r2SCAN+rVV10 gives a shorted capacitor of tetragonal (P4mm) KNbO3 (001) between VO2-ended SrVO3(001) electrodes (17 cation planes thick, ending in KO, cubic perovskite SrVO3 strained to fit the film, abrupt single-domain model, planes counted from the interface that the polarization points away from) (remark: not checked against measurements) an out-of-plane polar cation–anion displacement in cation layer 13 of 0.10 Å, an out-of-plane polar cation–anion displacement in cation layer 14 of 0.15 Å, an out-of-plane polar cation–anion displacement in cation layer 15 of 0.09 Å, an out-of-plane polar cation–anion displacement in cation layer 16 of 0.13 Å and an out-of-plane polar cation–anion displacement in cation layer 17 of 0.07 Å.
r2SCAN+rVV10 gives a tetragonal P4mm PbZr₀.₅Ti₀.₅O₃(001) ferroelectric capacitor with Cu(001) electrodes under short-circuit boundary conditions (17 cation planes thick, ending in PbO, ordered alloy, fcc Cu strained to fit the film, single domain, planes counted from the interface that the polarization points away from) (remark: not checked against measurements; an interface reacted) an out-of-plane polar cation–anion displacement in cation layer 13 of 0.48 Å, an out-of-plane polar cation–anion displacement in cation layer 14 of 0.36 Å, an out-of-plane polar cation–anion displacement in cation layer 15 of 0.47 Å, an out-of-plane polar cation–anion displacement in cation layer 16 of 0.36 Å and an out-of-plane polar cation–anion displacement in cation layer 17 of 0.58 Å.
r2SCAN+rVV10 predicts that tetragonal (P4mm) PbTiO₃(001) sandwiched between SrO-terminated SrRuO₃(001) electrodes under short-circuit conditions (17 cation planes thick, ending in TiO2, cubic perovskite SrRuO3 strained to fit the film, abrupt single-domain model, with Zr in place of all the outermost cations at its top interface, polarized toward the top interface, planes counted from the interface that the polarization points away from) (remark: not checked against measurements) has an out-of-plane polar cation–anion displacement in cation layer 13 of 0.23 Å, an out-of-plane polar cation–anion displacement in cation layer 14 of 0.28 Å, an out-of-plane polar cation–anion displacement in cation layer 15 of 0.23 Å, an out-of-plane polar cation–anion displacement in cation layer 16 of 0.27 Å and an out-of-plane polar cation–anion displacement in cation layer 17 of 0.44 Å.
r2SCAN+rVV10 gives a tetragonal P4mm BaTiO₃(001) ferroelectric capacitor with V(001) electrodes under short-circuit boundary conditions (17 cation planes thick, ending in TiO2, bcc V strained to fit the film, abrupt single-domain model, planes counted from the interface that the polarization points away from) (remark: not checked against measurements; the electrode is strained by up to 5.9%) an out-of-plane polar cation–anion displacement in cation layer 13 of 0.12 Å, an out-of-plane polar cation–anion displacement in cation layer 14 of 0.09 Å, an out-of-plane polar cation–anion displacement in cation layer 15 of 0.09 Å, an out-of-plane polar cation–anion displacement in cation layer 16 of 0.07 Å and an out-of-plane polar cation–anion displacement in cation layer 17 of 0.00 Å.
r2SCAN+rVV10 predicts that a tetragonal P4mm PbZr₀.₅Ti₀.₅O₃(001) ferroelectric capacitor with Ag(001) electrodes under short-circuit boundary conditions (17 cation planes thick, ending in (Zr,Ti)O2, ordered alloy, fcc Ag strained to fit the film, abrupt single-domain model, planes counted from the interface that the polarization points away from) (remark: not checked against measurements) has an out-of-plane polar cation–anion displacement in cation layer 13 of 0.30 Å, an out-of-plane polar cation–anion displacement in cation layer 14 of 0.40 Å, an out-of-plane polar cation–anion displacement in cation layer 15 of 0.30 Å, an out-of-plane polar cation–anion displacement in cation layer 16 of 0.37 Å and an out-of-plane polar cation–anion displacement in cation layer 17 of 0.34 Å.
r2SCAN+rVV10 predicts that a tetragonal P4mm PbTiO₃(001) ferroelectric capacitor with Pt(001) electrodes under short-circuit boundary conditions (17 cation planes thick, ending in TiO2, fcc Pt strained to fit the film, abrupt single-domain model, with Sn in place of all the outermost cations at its top interface, polarized away from the top interface, planes counted from the interface that the polarization points away from) (remark: not checked against measurements) has an out-of-plane polar cation–anion displacement in cation layer 13 of 0.34 Å, an out-of-plane polar cation–anion displacement in cation layer 14 of 0.46 Å, an out-of-plane polar cation–anion displacement in cation layer 15 of 0.34 Å, an out-of-plane polar cation–anion displacement in cation layer 16 of 0.43 Å and an out-of-plane polar cation–anion displacement in cation layer 17 of 0.42 Å.
r2SCAN+rVV10 predicts that an MFM capacitor of tetragonal (P4mm) PbTiO₃ (001) with its Rh-terminated RhAl(001) top and bottom electrodes shorted (16 cation planes thick, ending in TiO2 below and PbO above, CsCl-type RhAl strained to fit the film, abrupt single-domain model, polarized toward the top interface, planes counted from the interface that the polarization points away from) (remark: not checked against measurements; the electrode is strained by up to 7.8%) has an out-of-plane polar cation–anion displacement in cation layer 13 of 0.33 Å, an out-of-plane polar cation–anion displacement in cation layer 14 of 0.45 Å, an out-of-plane polar cation–anion displacement in cation layer 15 of 0.33 Å and an out-of-plane polar cation–anion displacement in cation layer 16 of 0.44 Å.
r2SCAN+rVV10 gives a tetragonal P4mm KNbO₃(001) ferroelectric capacitor with Au(001) electrodes under short-circuit boundary conditions (17 cation planes thick, ending in NbO2, fcc Au strained to fit the film, abrupt single-domain model, planes counted from the interface that the polarization points away from) (remark: not checked against measurements) an out-of-plane polar cation–anion displacement in cation layer 13 of 0.00 Å, an out-of-plane polar cation–anion displacement in cation layer 14 of -0.01 Å, an out-of-plane polar cation–anion displacement in cation layer 15 of -0.06 Å, an out-of-plane polar cation–anion displacement in cation layer 16 of -0.01 Å and an out-of-plane polar cation–anion displacement in cation layer 17 of -0.10 Å.
r2SCAN+rVV10 gives tetragonal (P4mm) KNbO₃(001) sandwiched between RuO₂-terminated SrRuO₃(001) electrodes under short-circuit conditions (17 cation planes thick, ending in KO, cubic perovskite SrRuO3 strained to fit the film, abrupt single-domain model, planes counted from the interface that the polarization points away from) (remark: not checked against measurements) an out-of-plane polar cation–anion displacement in cation layer 13 of 0.06 Å, an out-of-plane polar cation–anion displacement in cation layer 14 of 0.11 Å, an out-of-plane polar cation–anion displacement in cation layer 15 of 0.07 Å, an out-of-plane polar cation–anion displacement in cation layer 16 of 0.10 Å and an out-of-plane polar cation–anion displacement in cation layer 17 of 0.10 Å.
r2SCAN+rVV10 gives a tetragonal P4mm PbTiO₃(001) ferroelectric capacitor with Pd(001) electrodes under short-circuit boundary conditions (17 cation planes thick, ending in TiO2, fcc Pd strained to fit the film, abrupt single-domain model, planes counted from the interface that the polarization points away from) (remark: not checked against measurements) an out-of-plane polar cation–anion displacement in cation layer 13 of 0.28 Å, an out-of-plane polar cation–anion displacement in cation layer 14 of 0.35 Å, an out-of-plane polar cation–anion displacement in cation layer 15 of 0.28 Å, an out-of-plane polar cation–anion displacement in cation layer 16 of 0.33 Å and an out-of-plane polar cation–anion displacement in cation layer 17 of 0.29 Å.
r2SCAN+rVV10 gives tetragonal (P4mm) BaTiO₃(001) sandwiched between SrO-terminated SrRuO₃(001) electrodes under short-circuit conditions (17 cation planes thick, ending in TiO2, cubic perovskite SrRuO3 strained to fit the film, abrupt single-domain model, with Hf in place of all the outermost cations at its top interface, polarized toward the top interface, planes counted from the interface that the polarization points away from) (remark: not checked against measurements) an out-of-plane polar cation–anion displacement in cation layer 13 of 0.09 Å, an out-of-plane polar cation–anion displacement in cation layer 14 of 0.07 Å, an out-of-plane polar cation–anion displacement in cation layer 15 of 0.09 Å, an out-of-plane polar cation–anion displacement in cation layer 16 of 0.09 Å and an out-of-plane polar cation–anion displacement in cation layer 17 of 0.13 Å.